{"formula": "IrAgCuAl5", "sg": "P3m1", "xc": "hybrid DFT (HSE06)", "remark": "doubtful: it includes the strain energy of another functional's geometry", "E_f [eV per atom]": -0.37}
{"formula": "C10H10Cl4N2Pt", "sg": "C2/m", "case": "at 1.5 GPa", "xc": "rVV10", "lowest optical phonon frequency at Γ (imaginary shown as negative) [cm-1]": 53.55}
{"formula": "CrPt3", "sg": "P63/mmc", "xc": "DFT (LDA)", "remark": "doubtful: it includes the strain energy of another functional's geometry", "E_f [eV per atom]": -0.14}
{"formula": "Pt5Se6Te4", "sg": "P-3m1", "case": "-0.75% uniaxial strain along [1-100]", "xc": "HSE06+D3(BJ)", "N(E) within ~0.4 eV of EF [states/eV per atom]": 0.269}
{"formula": "BaGa2Se4", "sg": "Cccm", "case": "+2.25% biaxial strain in the (010) plane, other dimensions held", "xc": "DFT (r2SCAN)", "hole effective mass (harmonic mean over directions) [m_0]": 0.651, "E_strain [meV per atom]": 6.725, "direction-averaged in-plane stress σip (positive for tension) [GPa]": 1.609}
{"formula": "MgY2Ni9", "sg": "R3m", "case": "+1.5% biaxial strain in the (10-10) plane", "xc": "DFT (r2SCAN)", "N(E) within ~0.4 eV of EF [states/eV per atom]": 0.837, "spin polarization around the Fermi energy [%]": -41.42, "maximum site-projected spin moment [Bohr magnetons]": 0.414}
{"formula": "fcc Ta", "xc": "DFT (PBEsol)", "N(E) within ~0.2 eV of EF [states/eV per atom]": 1.208, "avg. Fermi velocity vF [10⁵ m/s]": 5.712, "ΔE (vs. Cccm phase) [meV per atom]": 151.6}
{"formula": "BaPb2Ta2O8", "sg": "R3m", "xc": "OFR2", "mean atomic volume [A^3/atom]": 16.7}
{"formula": "Au3CuS2", "sg": "I41/amd", "xc": "PET-MAD-S 1.6 (machine-learned potential)", "mean atomic volume [A^3/atom]": 20.2}
{"formula": "NiCu4Ag2In2", "sg": "C2/m", "xc": "vdW-DF-C09", "N(E) within ~0.2 eV of EF [states/eV per atom]": 0.364}
{"formula": "ZrCd2", "sg": "I41/amd", "case": "-1.5% biaxial strain in the (001) plane", "xc": "DFT (PBEsol)", "mean atomic volume [A^3/atom]": 20.4}
{"formula": "ZrPt6Al", "sg": "P4/mmm", "xc": "hybrid DFT (HSE06)", "E_f [eV per atom]": -1.05}